First-principles data

## TaVFe4Ga2 in I4/mmm
r2SCAN results
energy of formation: -0.02 eV per atom

## digallium tetrabromide in C2/m
PET-OMat-S+D3(BJ) (machine-learned potential) results
energy of formation: -0.99 eV per atom

## Sr₂H₃Br in P3̄m1
r2SCAN results
energy of formation: -1.17 eV per atom

## NiPt2Se6 in R-3
OFR2 results
remark: doubtful: it includes the strain energy of another functional's geometry
energy of formation: -0.40 eV per atom

## calcium dichloride in Fm3̄m
r²SCAN+D3(BJ) results
remark: doubtful: it includes the strain energy of another functional's geometry
energy of formation: -2.76 eV per atom
expt.: CaCl2 (hydrophilite, Pnnm): formation enthalpy = -795 kJ/mol (298 K)

## Cd₂AgInS₄ in Cm
TPSS results
remark: doubtful: it includes the strain energy of another functional's geometry
energy of formation: -0.48 eV per atom

## Ti₃S₅Te in P31m
rVV10 results
energy of formation: -1.31 eV per atom

## Sn₂Ge₇Si₃ in P3m1
r2SCAN results
energy of formation: 0.09 eV per atom